Experiment gives InGaO3 (β-Ga2O3 type, C2/m) a band gap of 3.3 eV (approximate).
Task: estimate the GLLB-SC result for hexagonal InGaO$_3$.
Answer: calculated energy band gap 3.56 eV